Calculated properties

Compound	Case	Method	Remark	Result
CH3CH2CH2C adsorbed on Sc/Si-terminated ScSi(010) (axes c < a < b)	-	optB88-vdW//rev-vdW-DF2	the same calculation in rev-vdW-DF2 missed its lab check; the program warned about an electronic state	E_form using CH₄ gas and H₂ gas as references 2.98 eV
Cl-terminated Si(001)-(2×1) under +3.0% in-plane strain	reaction SiCl2(g) + Cl* → SiCl3* (insertion in a surface bond) at a surface Si atom, surface cell area 2.51 nm²	transition-state theory on r²SCAN+rVV10	not checked against measurements	log10 r (r in s⁻¹ per free site), from the gas phase at 1 Torr and 400 °C 0.6; log10 r (r in s⁻¹ per free site), from the gas phase at 1 Torr and 600 °C 0.8; log10 r (r in s⁻¹ per free site), from the gas phase at 1 Torr and 800 °C 1.0; log10 r (r in s⁻¹ per free site), from the gas phase at 1 Torr and 1000 °C 1.2; log10 of the rate coefficient in s⁻¹ for crossing the barrier out of the adsorbed state at 400 °C 9.6; log10 of the rate coefficient in s⁻¹ for crossing the barrier out of the adsorbed state at 600 °C 10.0